Calculated properties

| Formula | Space group | Functional | Result |
|---|---|---|---|
| magnesium scandium manganese sulfide (Mg2Sc2MnS6) | C2/m | PET-OMat-S (machine-learned potential) | shear modulus (Hill average) 38.10 GPa; Young's modulus (Hill average) 93.65 GPa; Poisson's ratio (Hill average) 0.229; longitudinal speed of sound in a polycrystal 6.034 km/s; transverse speed of sound in a polycrystal 3.576 km/s; elastic Debye temperature 437.7 K |
| NaCuC2 | P4/mmm | GGA-PBEsol | shear modulus (Hill average) 23.01 GPa; Young's modulus (Hill average) 59.23 GPa; elastic constant C11 42.16 GPa; elastic constant C12 14.38 GPa; elastic constant C13 3.13 GPa |
| Zr2Ti2PdAu intermetallic | I-4m2 | PET-OMat-S (machine-learned potential) | shear modulus (Hill average) 33.17 GPa; Young's modulus (Hill average) 91.11 GPa; highest zone-centre vibration of the computed cell 246.8 cm⁻¹; energy of mixing from Zr4PdAu and Ti4PdAu in the P4/mmm structure 28.91 meV/atom; Poisson's ratio (Hill average) 0.373; longitudinal speed of sound in a polycrystal 4.386 km/s |
| Al3As4GaIn2Sb2 | P1 | PET-OMAD-S (machine-learned potential) | shear modulus (Hill average) 28.53 GPa; Young's modulus (Hill average) 73.14 GPa; highest zone-centre vibration of the computed cell 342.4 cm⁻¹; energy of mixing from InAl2As2Sb and InGa2As2Sb in the Cm structure -2.197 meV/atom; Poisson's ratio (Hill average) 0.282; Vickers hardness (empirical estimate) 4.309 GPa |
| ScRh4 intermetallic | I4/m | PET-MAD-S 1.6 (machine-learned potential) | shear modulus (Hill average) 89.91 GPa; Young's modulus (Hill average) 232.6 GPa; elastic constant C11 288.2 GPa; elastic constant C12 131.1 GPa; elastic constant C13 142.4 GPa; elastic constant C33 279.0 GPa |
| Rb3TaS2Se2 | Fmm2 | GGA-PBEsol | shear modulus (Hill average) 6.53 GPa; Young's modulus (Hill average) 17.29 GPa; Poisson's ratio (Hill average) 0.323 |
| cesium rubidium tin bromide (CsRbSnBr6) | F-43m | GGA-PBEsol | shear modulus (Hill average) 6.49 GPa; Young's modulus (Hill average) 16.51 GPa; highest zone-centre vibration of the computed cell 208.2 cm⁻¹; energy of mixing from Rb2SnBr6 and Cs2SnBr6 in the Fm-3m structure 0.798 meV/atom; Poisson's ratio (Hill average) 0.271; longitudinal speed of sound in a polycrystal 2.167 km/s |
| Ba2Cu3BiO6 | P4/mmm | MACE-MPA-0 (machine-learned potential) | shear modulus (Hill average) 28.41 GPa; Young's modulus (Hill average) 74.76 GPa; elastic constant C11 168.3 GPa; elastic constant C12 71.22 GPa; elastic constant C13 33.24 GPa; elastic constant C33 70.54 GPa |
| Cd3Zn4SSe6 | Cm | PET-OMat-S (machine-learned potential) | shear modulus (Hill average) 21.76 GPa; Young's modulus (Hill average) 57.15 GPa; Poisson's ratio (Hill average) 0.313 |
| CoPt2Ni intermetallic | Pmm2 | EAM (force field) | shear modulus (Hill average) 55.85 GPa; Young's modulus (Hill average) 154.4 GPa; Poisson's ratio (Hill average) 0.382; longitudinal speed of sound in a polycrystal 4.220 km/s; transverse speed of sound in a polycrystal 1.842 km/s; elastic Debye temperature 264.7 K |
| HfZr3NbN5 | Imm2 | SevenNet-l3i5 (machine-learned potential) | shear modulus (Hill average) 111.4 GPa; Young's modulus (Hill average) 293.0 GPa; Poisson's ratio (Hill average) 0.315; longitudinal speed of sound in a polycrystal 6.933 km/s; transverse speed of sound in a polycrystal 3.602 km/s; elastic Debye temperature 525.7 K |
| N4PSbU4 | Cmmm | SevenNet-l3i5 (machine-learned potential) | shear modulus (Hill average) 33.51 GPa; Young's modulus (Hill average) 90.76 GPa; highest zone-centre vibration of the computed cell 559.3 cm⁻¹; energy of mixing from U2SbN2 and U2PN2 in the I4/mmm structure 29.05 meV/atom; Poisson's ratio (Hill average) 0.354; longitudinal speed of sound in a polycrystal 3.668 km/s |
| BCuS2 | P21 | GGA-PBEsol | shear modulus (Hill average) 39.92 GPa; Young's modulus (Hill average) 101.1 GPa; Poisson's ratio (Hill average) 0.267; longitudinal speed of sound in a polycrystal 5.754 km/s; transverse speed of sound in a polycrystal 3.244 km/s; elastic Debye temperature 434.2 K |
| gallium oxide (GaO) | Immm | MACE-MPA-0 (machine-learned potential) | shear modulus (Hill average) 44.02 GPa; Young's modulus (Hill average) 113.5 GPa; Poisson's ratio (Hill average) 0.289; longitudinal speed of sound in a polycrystal 5.306 km/s; transverse speed of sound in a polycrystal 2.890 km/s; elastic Debye temperature 403.1 K |
| Rh21NiPt2 intermetallic | Immm | PET-OMat-S (machine-learned potential) | shear modulus (Hill average) 134.3 GPa; Young's modulus (Hill average) 340.1 GPa; highest zone-centre vibration of the computed cell 238.7 cm⁻¹; energy of mixing from Rh7Pt and Rh7Ni in the Fm-3m structure -1.209 meV/atom; Poisson's ratio (Hill average) 0.266; longitudinal speed of sound in a polycrystal 5.727 km/s |
| Ca6SeTe4S | C2/m | PET-OMat-S (machine-learned potential) | shear modulus (Hill average) 26.04 GPa; Young's modulus (Hill average) 64.48 GPa; highest zone-centre vibration of the computed cell 232.3 cm⁻¹; energy of mixing from Ca6SeTe5 and Ca6SeS5 in the C2/m structure 24.84 meV/atom; Poisson's ratio (Hill average) 0.238; longitudinal speed of sound in a polycrystal 4.372 km/s |
| MnAlSi | I4mm | r²SCAN | shear modulus (Hill average) 153.7 GPa; Young's modulus (Hill average) 362.4 GPa; elastic constant C11 342.9 GPa; elastic constant C12 110.2 GPa; elastic constant C13 120.0 GPa |
| HfFe2Al intermetallic | P4/mmm | SevenNet-0 (machine-learned potential) | shear modulus (Hill average) 50.35 GPa; Young's modulus (Hill average) 135.0 GPa; elastic constant C11 245.0 GPa; elastic constant C12 156.2 GPa; elastic constant C13 116.9 GPa; elastic constant C33 128.6 GPa |
| cadmium tin selenide (CdSn3Se4) | R-3m | PET-OMat-S (machine-learned potential) | shear modulus (Hill average) 16.95 GPa; Young's modulus (Hill average) 45.67 GPa; elastic constant C11 70.18 GPa; elastic constant C12 38.94 GPa; elastic constant C13 40.22 GPa; elastic constant C33 68.16 GPa |
| SSe3SnZn2 | Cm | PET-MAD-S 1.6 (machine-learned potential) | shear modulus (Hill average) 25.17 GPa; Young's modulus (Hill average) 63.39 GPa; highest zone-centre vibration of the computed cell 310.4 cm⁻¹; energy of mixing from Zn2SnSe4 and Zn2SnS4 in the P-42m structure 3.038 meV/atom; Poisson's ratio (Hill average) 0.259; longitudinal speed of sound in a polycrystal 3.952 km/s |
| yttrium scandium aluminum nitride (YScAlN3) | Cm | MACE-MPA-0 (machine-learned potential) | shear modulus (Hill average) 92.86 GPa; Young's modulus (Hill average) 228.1 GPa; highest zone-centre vibration of the computed cell 645.5 cm⁻¹; energy of mixing from Sc2AlN3 and Y2AlN3 in the C2/m structure 42.22 meV/atom; Poisson's ratio (Hill average) 0.228; longitudinal speed of sound in a polycrystal 7.519 km/s |
| AlPSZn | Cm | PET-OMat-S (machine-learned potential) | shear modulus (Hill average) 41.22 GPa; Young's modulus (Hill average) 104.3 GPa; Poisson's ratio (Hill average) 0.265; longitudinal speed of sound in a polycrystal 6.404 km/s; transverse speed of sound in a polycrystal 3.622 km/s; elastic Debye temperature 437.9 K |
| Ga7As5Sb2 | R3m | PET-OMat-S+D3(BJ) (machine-learned potential) | shear modulus (Hill average) 35.42 GPa; Young's modulus (Hill average) 88.71 GPa; elastic constant C11 112.4 GPa; elastic constant C12 35.88 GPa; elastic constant C13 29.55 GPa; elastic constant C33 122.4 GPa |
| Ta6Nb6Pd3Pt intermetallic | R3 | MACE-MPA-0 (machine-learned potential) | shear modulus (Hill average) 72.20 GPa; Young's modulus (Hill average) 192.8 GPa; highest zone-centre vibration of the computed cell 166.1 cm⁻¹; energy of mixing from Ta3Nb3Pt2 and Ta3Nb3Pd2 in the R32 structure -1.130 meV/atom; Poisson's ratio (Hill average) 0.335; longitudinal speed of sound in a polycrystal 4.742 km/s |
| copper silver indium telluride (CuAg3In4Te8) | R3m | PET-MAD-S 1.6 (machine-learned potential) | shear modulus (Hill average) 11.77 GPa; Young's modulus (Hill average) 32.03 GPa; elastic constant C11 64.20 GPa; elastic constant C12 36.58 GPa; elastic constant C13 21.84 GPa; elastic constant C33 60.19 GPa |
| Cu2Ga4S6IBr | P1 | PET-OMAD-S (machine-learned potential) | shear modulus (Hill average) 25.31 GPa; Young's modulus (Hill average) 64.12 GPa; highest zone-centre vibration of the computed cell 354.1 cm⁻¹; energy of mixing from CuGa2S3Br and CuGa2S3I in the Cm structure -0.234 meV/atom; Poisson's ratio (Hill average) 0.267; longitudinal speed of sound in a polycrystal 4.229 km/s |
| Ag4Zn4In3Ga intermetallic | P3m1 | PET-MAD-S 1.6 (machine-learned potential) | shear modulus (Hill average) 9.30 GPa; Young's modulus (Hill average) 26.64 GPa; elastic constant C11 70.24 GPa; elastic constant C12 60.46 GPa; elastic constant C13 56.92 GPa; elastic constant C33 116.3 GPa |
| calcium silver gold arsenide (Ca2AgAuAs2) | P-6m2 | PET-MAD-S 1.6 (machine-learned potential) | shear modulus (Hill average) 30.24 GPa; Young's modulus (Hill average) 77.81 GPa; elastic constant C11 133.2 GPa; elastic constant C12 66.29 GPa; elastic constant C13 26.86 GPa; elastic constant C33 77.21 GPa |
| MnPtSSe3 | Pm | rev-vdW-DF2 | shear modulus (Hill average) 27.35 GPa; Young's modulus (Hill average) 69.02 GPa; highest zone-centre vibration of the computed cell 301.6 cm⁻¹; largest spin moment on one atom 2.817 μB; energy of mixing from MnPtSe4 and MnPtS4 in the P2/m structure 3.700 meV/atom; Poisson's ratio (Hill average) 0.262 |
| F6GeLiRb | P312 | GGA-PBEsol | shear modulus (Hill average) 13.41 GPa; Young's modulus (Hill average) 34.68 GPa; elastic constant C11 49.10 GPa; elastic constant C12 20.03 GPa; elastic constant C13 17.15 GPa |
| PSeSiTeY4 | P2/m | PET-OMat-S (machine-learned potential) | shear modulus (Hill average) 42.23 GPa; Young's modulus (Hill average) 105.0 GPa; highest zone-centre vibration of the computed cell 302.3 cm⁻¹; energy of mixing from Y4SiPSe2 and Y4SiPTe2 in the P2/m structure 13.75 meV/atom; Poisson's ratio (Hill average) 0.243; longitudinal speed of sound in a polycrystal 4.949 km/s |
| Ag3AuHg4S4 | P-1 | r²SCAN | shear modulus (Hill average) 6.01 GPa; Young's modulus (Hill average) 16.83 GPa; Poisson's ratio (Hill average) 0.400; longitudinal speed of sound in a polycrystal 2.092 km/s; transverse speed of sound in a polycrystal 0.853 km/s; elastic Debye temperature 99.22 K |